Simulation summary

SrGeSe2 [Pmc21, No. 26] by r2SCAN+rVV10 and r2SCAN (remark: signs depend on the cell's orientation) → piezoelectric constant e15 -0.41 C/m², piezoelectric constant e24 -0.16 C/m², piezoelectric constant e31 -0.21 C/m², piezoelectric constant e32 -0.20 C/m², piezoelectric constant e33 -0.20 C/m²
MgCdZn2Se4 [I-42m, No. 121] by r2SCAN+rVV10 and r2SCAN (remark: signs depend on the cell's orientation) → piezoelectric constant e14 0.17 C/m², piezoelectric constant e36 0.12 C/m²